HSE06 hybrid DFT run on rhombohedral Ba8CuPd3 (R-3m, rhombohedral), neutral point defect V(Pd), relative to the pure elements, supercell of 24 atoms (remark: doubtful: it includes the strain energy of another functional's geometry) finished: E_form = 1.43 eV
DFT (PBEsol) run on tetragonal Cu3O2Se2Sr2 (I4/mmm, tetragonal), neutral point defect V(Sr), calculated in a cell of 36 atoms (remark: doubtful: a missing or small moment may come from starting with too little spin, or none) finished: density of states within about 0.4 eV of the Fermi energy = 0.406 states/eV per atom
r2SCAN+rVV10 run on TiMoS2Se2 (Pm), I substituting for S (site 3 of 4), 12.5% I finished: length of lattice vector a = 5.794 Å, lattice parameter b = 3.344 Å, c = 12.70 Å, average distance from the dopant site to its 3 nearest neighbors = 2.762 Å, change in cell volume per atom = 2.291 %
PBEsol+DMFT run on orthorhombic cobalt phosphosulphide (Pmn2_1, orthorhombic), neutral point defect V(P), calculated in a cell of 24 atoms finished: largest persistent d-electron local moment in the paramagnet = 0.250 μB, largest instantaneous d-shell magnetic moment = 1.349 μB
BEEF-vdW run on monoclinic AuIn6Ni2Pd (Pm, monoclinic) finished: reflectance at 589 nm = 62.76 %, 589 nm refractive index = 3.312, Im(ñ) at 589 nm = 4.121, 193 nm refractive index = 0.897, Im(ñ) at 193 nm = 1.922
r2SCAN meta-GGA run on CGaTi2 MAX phase (P6_3/mmc, hexagonal), point defect B(C), substitution level 1/8 finished: length of lattice vector a = 3.078 Å, c = 13.39 Å, average distance from the dopant site to its 6 nearest neighbors = 2.153 Å, change in cell volume per atom = 0.908 %
DFT (PBEsol) run on tetragonal MoNbW6 (P4/mmm, tetragonal), neutral point defect Mo(Nb), calculated in a cell of 32 atoms finished: density of states within about 0.4 eV of the Fermi energy = 0.452 states/eV per atom
r2SCAN meta-GGA run on rhombohedral BaH4Ti (R-3m, rhombohedral) finished: mean atomic volume = 11.8 Å³/atom
HSE03 run on HfMo3Se2Te6 (P3m1), Sb substituting for Te (site 6 of 6), 1 in 24 finished: density of states within about 0.4 eV of the Fermi energy = 0.180 states/eV per atom
DFT-LDA run on rhombohedral cadmium carbodiimide (11-20) surface (R-3m, rhombohedral), 5.3-Å-thick slab finished: conduction band minimum below the vacuum level = 3.26 eV
DFT (PBEsol) run on monoclinic Cu2HgSSe3Sn (Cm, monoclinic) finished: ΔEf = -0.29 eV per atom
HSE06 hybrid DFT run on TiNb4 (C2/m), (100) surface, 20.2 Å film finished: density of states within about 0.2 eV of the Fermi energy = 0.990 states/eV per atom
SevenNet-l3i5 (machine-learned potential) run on monoclinic N6TaTi5 (C2/m, monoclinic) (remark: without LO-TO splitting) finished: highest phonon wavenumber at q = 0 (without LO–TO splitting) = 610 cm⁻¹
r2SCAN meta-GGA run on trigonal Cs2IrO6Pd (P-3m1, trigonal), neutral point defect Pd(i), calculated in a cell of 30 atoms (remark: not the ground state) finished: total magnetic moment per cell = 9 μB, maximum local spin moment = 1.114 μB
DFT (PBEsol) run on Co5Pd4Ni3 (Cm), neutral Co vacancy (next to 4 Co, 3 Ni and 4 Pd), 36-atom cell finished: mean radial shift ⟨Δr⟩ of the defect's first neighbours (negative if inward) = -0.008 Å, largest displacement magnitude among host-lattice atoms = 0.100 Å
r2SCAN+SOC run on TaRuPtPd (Pmmm) finished: density of states within about 0.4 eV of the Fermi energy = 0.564 states/eV per atom
DFT-LDA run on V2ZnN (R-3m), neutral N vacancy, 28-atom cell finished: density of states within about 0.4 eV of the Fermi energy = 0.709 states/eV per atom
r2SCAN meta-GGA run on L12 Ni3Ge (Pm-3m) finished: ν (Hill average) = 0.302, isotropic aggregate VP = 6.055 km/s, transverse sound velocity vt of the polycrystalline aggregate = 3.223 km/s, Debye temperature from elastic wave velocities = 481.5 K
PET-OMAD-S (machine-learned potential) run on ScSbTe (I4/mmm), (100) surface, 4.1 Å film finished: γ_surf = 0.41 J/m^2
r2SCAN meta-GGA run on Cs2TaF2Br4 (C2/m), neutral Ta interstitial, 36-atom cell finished: density of states within about 0.4 eV of the Fermi energy = 0.281 states/eV per atom
r2SCAN+D3(BJ) run on monoclinic As3B5Sb2 (C2, monoclinic) finished: computed Eg^dir = 2.076 eV
r2SCAN meta-GGA run on tetragonal GaSiZr4 (101) surface (P4/mcc, tetragonal), 6.2-Å-thick slab finished: density of states within about 0.2 eV of the Fermi energy = 0.911 states/eV per atom
HSE06 hybrid DFT run on tetragonal B2CoN2NiY2 (P-4m2, tetragonal) finished: density of states within about 0.4 eV of the Fermi energy = 0.247 states/eV per atom
vdW-DF run on trigonal Ba3NaO9Ru2 (P-3m1, trigonal), point defect Cs(Ba) (site 1 of 2), substitution level 1/6 finished: density of states within about 0.4 eV of the Fermi energy = 0.627 states/eV per atom